Computed values

r2SCAN+rVV10//rev-vdW-DF2 predicts that SiHBr3 adsorbed on the Mo (110) facet (remark: the same calculation in rev-vdW-DF2 missed its lab check on binding energies; some starts fell apart, so it may be short-lived) has an adsorption Gibbs free energy ΔG_ads(T, p) at T = 200 °C and p = 10 Pa, harmonic approximation of 0.17 eV, an adsorption Gibbs free energy ΔG_ads(T, p) at T = 300 °C and p = 10 Pa, harmonic approximation of 0.42 eV and an adsorption Gibbs free energy ΔG_ads(T, p) at T = 400 °C and p = 10 Pa, harmonic approximation of 0.66 eV.